Simulation summary

the tetragonal P42/nmc phase of HfO<sub>2</sub> with 12.5% of its cations replaced by La, one adjacent cation plane after another along the c axis of the polar phase, and 3.12% of its O atoms removed for charge neutrality (no applied stress or strain, modeled with a Hf<sub>28</sub>La<sub>4</sub>O<sub>62</sub> cell) was studied in r2SCAN+rVV10 (remark: this method missed its lab check; the polar phase is strongly distorted; the tetragonal cell is distorted, and is tetragonal only on average), where its ΔE relative to the polar Pca2_1 phase equals -25.5 meV per formula unit.
Within DFT-LDA, t-phase Hf<sub>0.25</sub>Zr<sub>0.75</sub>O<sub>2</sub> (P42/nmc) with 12.5% Y (cation-site basis) and 3.12% compensating O vacancies (O-site basis) (fully relaxed, single Zr<sub>21</sub>Hf<sub>7</sub>Y<sub>4</sub>O<sub>62</sub> SQS) (remark: the same calculation in r2SCAN+rVV10 missed its lab check; a more distorted form of the stress-free polar phase is lower) is found to have a ΔE relative to the polar Pca2_1 phase of -62.2 meV per formula unit.
Within DFT-LDA, Si,Ti co-doped antipolar orthorhombic Pbca HfO<sub>2</sub> with 6.25% Si and 6.25% Ti on the cation sites (fully relaxed, single Hf<sub>28</sub>Si<sub>2</sub>Ti<sub>2</sub>O<sub>64</sub> SQS) (remark: not checked against measurements; the polar phase is strongly distorted) is found to have a ΔE relative to the polar Pca2_1 phase of 11.6 meV per formula unit.
the nonpolar orthorhombic Pbcn polymorph of HfO<sub>2</sub> at cation fractions of 3.12% Mg and 3.12% W (fully relaxed, single Hf<sub>30</sub>MgWO<sub>64</sub> SQS) was studied in HSE06 on r2SCAN+rVV10 geometries (remark: not checked against measurements), where its ΔE relative to the polar Pca2_1 phase equals -20.9 meV per formula unit.
Within DFT-LDA, O-deficient, Na-doped monoclinic ZrO<sub>2</sub> (P21/c), 6.25% of cation sites holding Na and 4.69% of O sites empty for charge neutrality (fully relaxed, single Zr<sub>30</sub>Na<sub>2</sub>O<sub>61</sub> SQS) (remark: not checked against measurements) is found to have a ΔE relative to the polar Pca2_1 phase of -44.2 meV per formula unit.
t-phase ZrO<sub>2</sub> (space group P42/nmc) with 3.12 cation% Ba and 6.25 cation% Ta (fully relaxed, single Zr<sub>29</sub>Ta<sub>2</sub>BaO<sub>64</sub> SQS) was studied in r2SCAN+rVV10 (remark: this method missed its lab check), where its ΔE relative to the polar Pca2_1 phase equals 22.8 meV per formula unit.
Within DFT (PBEsol), t-phase (P42/nmc) HfO<sub>2</sub> with Mg dopants on 3.12% of cation sites and both compensating (1.56%) and uncompensated (1.56%) vacancies on the O sublattice (fully relaxed, single Hf<sub>31</sub>MgO<sub>62</sub> SQS) (remark: the same calculation in r2SCAN+rVV10 missed its lab check; the tetragonal cell is distorted, and is tetragonal only on average) is found to have a ΔE relative to the polar Pca2_1 phase of 52.4 meV per formula unit.
antipolar orthorhombic (Pbca) HfO2 with La on 3.12% of the cation sites and H on 1.56% of the anion sites (stress-free, one quasi-random Hf31LaO63H cell) was studied in HSE06 on r2SCAN+rVV10 geometries (remark: not checked against measurements), where its ΔE relative to the polar Pca2_1 phase equals -10.0 meV per formula unit.